DFT results

Sn_Ga near the a-Al2O3/a-InGa3Zn2O8 interface, 4.3 Å into the amorphous InGa3Zn2O8 from interface 1, at a site bonded to 4 O, Fermi level at the VBM of amorphous InGa3Zn2O8, against grey Sn and α-Ga by r2SCAN (remark: one site in one model; includes a wider rearrangement of the stack; not converged with the cell's size; not checked against measurements) -> formation energy of the defect with charge q = +1 -1.64 eV
Nb substituting for one Si atom in the outermost atomic layer of Si-terminated IrSi(011), indexed with b < a < c by RPBE on rescaled rev-vdW-DF2 geometries (remark: the same calculation in rev-vdW-DF2 missed its lab check on pure metals) -> ΔE_sub (Nb from Nb(s), Si to Si(s)) 1.31 eV
post-reaction complex of the ligand exchange InH2F + AlH3 → InH3 + AlH2F in the gas phase, spin singlet by r2SCAN-D4//ωB97X-D3(BJ) (remark: not checked against measurements) -> enthalpy change from the free reactants at 298 K -224.4 kJ/mol
monoclinic ZrO2, substitutional Co impurity at the Zr site (CoZr), charge -1, spin 2, about C1 symmetry, nucleus: Co with 5 O at 1.89 to 2.30 Å, part of the defect and with the most spin by PBEsol on HSE06 geometries (remark: transition-metal guests' couplings missed their lab check; the orbital term is left out, and may be large) -> isotropic hyperfine coupling constant of ⁵⁹Co -120 MHz, anisotropic ⁵⁹Co hyperfine parameter b (A∥ = a + 2b) 39.2 MHz
Ti_Si substitution in amorphous HfO2 and amorphous SiO2 stacked between TiN(001) electrodes with 1.7 more O atoms per nm², 2.8 Å from the electrode's outer plane at interface 2 (with the amorphous SiO2), at a site bonded to 4 O, 8.6×10¹³ per cm² by LAK (remark: one site in one model; only its sign was checked against measurements) -> ΔΦB,n (> 0 when the effective work function increases) 0.10 eV
(111)-oriented silicon with hydrogen surface termination outside the reaction site, band of the Si-Si stretch of SiH bonded to two Cl and Si (mixed with the symmetric Si-Cl stretch of Cl bonded to Si; motion of the slab's own bonds; one mode per cell) at the reacting site after the step SiH2Cl2(g) → SiHCl2* + H* (at two neighbouring top atoms (bare Si and bare Si)), in-plane cell area of 1.2 nm² by rev-vdW-DF2 (remark: the product may have lower forms) -> mean internuclear distance r of the bonds taking part in the stretch 2.350 Å
isolated Cu adatom on a 1T-HfSe2 monolayer by rev-vdW-DF2 (remark: the same calculation in r2SCAN+rVV10 missed its lab check on barriers) -> lowest-barrier direction's hop activation energy 0.536 eV
clean m-HfO2(-111), one impact of a neutral 25 eV Xe atom, along the surface normal, aiming point 0.1 Å from the uppermost Hf atom, trajectory missing O at the top by 1.69 Å and Hf 0.9 Å below the top by 0.10 Å, 0 K slab, at the instant of maximum force on the projectile by r2SCAN molecular dynamics (remark: the total energy wasn't well conserved; one trajectory, not a mean) -> kinetic energy E_kin of the bombarding particle 3.26 eV
Mo (No. 229), randomly distributed F_Mo substitutional defects, 12.0 defects per 100 lattice sites by r2SCAN on PBEsol geometries (remark: the lattice partly rebuilt itself on relaxing) -> electronic density of states at the Fermi energy, N(EF) 0.60 states/(eV atom)
rutile GeO2 (P42/mnm), interstitial Cu, in the lowest form on its migration path by HSE06 (remark: a rival form or path lies close; not checked against measurements) -> min eig(Pij), elastic dipole tensor, q = +1, EF − E_VBM = 0 (positive for expansion) 11.9 eV, middle eigenvalue of the elastic dipole tensor, charge state +1, EF at the valence band maximum (positive for lattice expansion) 21.0 eV, highest principal component of the elastic dipole tensor, P_max (charge state +1, Fermi level at the valence band maximum, positive for expansion of the host) 21.0 eV
4H-SiC, O-P pair (OC–PSi), 4H polytype, charge +2, Cs symmetry, atom: the defect's O, with 3 Si as neighbours by r2SCAN -> ωE (stiffest axis, all other atoms clamped) 503 cm-1, Einstein wavenumber along the intermediate principal axis (all other atoms fixed) 492 cm-1, Einstein wavenumber along the softest principal axis (all other atoms fixed) 401 cm-1
amorphous In-Ga-Zn oxide (In:Ga:Zn = 1:1:2), O atom (neighbours Ga at 1.88 Å (which has 5 O), In at 2.04 Å (5 O), In at 2.18 Å (4 O); 3.87 Å from the defect) at an O vacancy with one H 3.1 Å away (charge -1; as H on metal; the missing O was bonded to 1 In, 1 Ga and 2 Zn; the metals nearest to the vacant site are In at 1.7 Å, In at 2.1 Å, Zn at 2.2 Å, Ga at 2.7 Å and Zn at 3.2 Å) by HSE06 ΔSCF on r2SCAN geometries (remark: not checked against measurements; a learned potential made the glass; metals trap two of the electrons, and in HSE06 such forms are almost never as stable as charge +1; includes a lasting rearrangement of the glass; without the cell's charged background, about 0.2 eV higher per unit of positive charge) -> ΔBE(O 1s) relative to the O mean in the defect-free film -0.45 eV
fcc Cu Σ19(331)[1-10] STGB containing a solute In atom, A = 1.11 nm² per solute by PBEsol (remark: only its sign in r2SCAN was checked against measurements) -> Rice-Wang change in work of separation per solute atom, solute at its most stable site on either fracture surface (negative if embrittling) -0.81 eV
rearranged amorphous SiO2 surface with free OH at an adsorbed HCl coverage of 2.8 nm⁻², removal of one surface atom as H2O(g), surface area of 1.45 nm² per cell by RPBE//r2SCAN+rVV10 (remark: not checked against measurements; a rebuilt layer, which a real surface needn't reach; an upper bound; one patch of a glass that a learned potential made) -> removal energy at the easiest site found, with any ligands taken from the surface 0.33 eV
Si3H8 adsorbed on Co/Si-terminated CoSi(100) precovered with 1.9 (Cp) per nm², 1.56 nm² cell by RPBE//rev-vdW-DF2 (remark: the same calculation in rev-vdW-DF2 missed its lab check on clean surfaces; an adsorbate has partly split; an adsorbed state may be short-lived; it may split as it lands) -> adsorption energy E_ads (negative = bound) -1.34 eV
amorphous oxide with a metal composition of In:Ga:Zn = 2:3:1, In atom (bonded to 6 O; to 5 O without the defect; 2.80 Å from the defect) at interstitial H (charge -1; as a hydroxyl; nearest metals Ga at 2.3 Å, In at 2.8 Å, In at 2.8 Å, In at 2.9 Å and Ga at 2.9 Å) by r2SCAN (remark: such values missed their lab check, which had only other elements; a learned potential made the glass; metals trap two of the electrons, and in HSE06 such forms are almost never as stable as charge +1; includes a lasting rearrangement of the glass) -> quadrupole coupling constant C_Q of ¹¹⁵In -329 MHz, asymmetry parameter of the nuclear quadrupole interaction 0.59
NbAl3 (No. 139), D0₂₂ type, tensile loading along [001] superimposed on 4 GPa hydrostatic pressure held fixed, remaining stresses relaxed, stress and strain referred to the pressurized reference state by r2SCAN (remark: past the first instability in r2SCAN) -> spacing of the Al-Al neighbours stretched most by the load at 32.5% strain in tension 3.369 Å
amorphous indium-zinc oxide (1:3 In:Zn), Zn atom (bonded to 4 O; 2.67 Å from the defect) at interstitial H (charge -1; as a hydroxyl; nearest metals Zn at 2.5 Å, Zn at 2.6 Å, Zn at 2.7 Å, Zn at 2.7 Å and In at 2.9 Å) by r2SCAN (remark: not checked against measurements; a learned potential made the glass; it may ionize in a larger cell; metals trap two of the electrons, and in HSE06 such forms are almost never as stable as charge +1; includes a lasting rearrangement of the glass; without the cell's charged background, about 0.2 eV higher per unit of positive charge; with the core hole its sign may differ) -> ΔEB(Zn 1s, initial state) with respect to the pristine-film Zn average -0.36 eV, initial-state Zn 1s core-level binding energy shift relative to the same atom in the defect-free structure 0.11 eV
the reaction CHCHCHCHCHC* → CCHCHCHCHC* + H* on Al/Ru-terminated RuAl(110) by harmonic transition-state theory on RPBE//rev-vdW-DF2 -> log10 of the forward rate constant in s⁻¹ at 200 °C 10.1, log10 of the forward rate constant in s⁻¹ at 300 °C 10.7, log10 of the forward rate constant in s⁻¹ at 400 °C 11.2, 300 °C reverse rate constant per site at unit coverages, log10(k/s⁻¹) 7.0
surface obtained by adding 6.3 HCl units per nm² to clean Ge(100) with p(2×2) dimer buckling, recoil ejection of GeHCl2 from the surface, T = 0 K, supercell area 1.28 nm², outward normal recoil of the whole GeHCl2 species, with its Ge atom 1.80 Å deeper than the topmost atom and 1 Ge–Ge bond to the surface by PBEsol on r2SCAN geometries (remark: the same calculation in r2SCAN missed its lab check on differences between elements' cohesive energies) -> frozen-fragment dissociation energy for loss of neutral GeHCl2 2.35 eV
Rh (No. 225), C-N interstitial pair, supercell: 108 sites, separation: 4.67 Å, shared host neighbors: none, Rh neighbors: 6 for C, 6 for N by r2SCAN -> change in relaxation volume upon pair formation -0.1 Å³, greatest distance moved by a host atom 0.11 Å, net Bader charge of carbon -0.55 e, shortest carbon-rhodium distance 1.99 Å, net Bader charge of nitrogen -0.88 e, shortest nitrogen-rhodium distance 1.99 Å
amorphous gallium-zinc oxide (1:5 Ga:Zn), Zn atom (bonded to 4 O; 3.31 Å from the defect) at interstitial H (charge -1; as H on metal; nearest metals Zn at 1.6 Å, Ga at 2.6 Å, Zn at 2.7 Å, Zn at 3.0 Å and Ga at 3.0 Å) by LAK on r2SCAN geometries (remark: such values missed their lab check; a learned potential made the glass; usually not the lowest form at this charge; includes a lasting rearrangement of the glass) -> ⁶⁷Zn NQCC (C_Q) 16.5 MHz
adsorbate-free Ir (111) facet, Cl atom (bonded to 3 Ir of the surface; one of 2 alike) of the adsorbed product of the step WCl4* → WCl3* + Cl* (earlier: WCl5 dissociates at its bond to Cl), adsorbate coverage of 0.98 per nm² by RPBE ΔSCF on r2SCAN+rVV10 geometries (remark: not checked against measurements; the product may have lower forms) -> BE(Cl 2p3/2) + Φ(adsorbate-free surface) − BE(Cl 2p3/2, Cl bonded to H in HCl gas) -3.36 eV
the reaction N2H4* → 2 NH2* on Ru(10-15) precovered with 1.2 dmbd per nm², 1.69 nm² cell, dmbd: 2,3-dimethylbutadiene by RPBE//rev-vdW-DF2 -> forward activation barrier from the adsorbed reactant 0.44 eV, reverse reaction barrier with respect to separately adsorbed products 3.06 eV